Sr_Na in ordered Cs₀.₅Rb₀.₅NaSe [P4mm] (1 in 8) was studied in r²SCAN+rVV10 (remark: doubtful: it includes the strain energy of another functional's geometry), where its substitution energy equals 0.5 eV.
Within DFT-HSE06, Si_Ga (site 2 of 2) in InGa₄Te₇ [Pmn2₁] (1 in 8) (remark: doubtful: the run may have ended in a false, metastable or unconverged electronic or spin state) is found to have a substitution energy of 0.6 eV.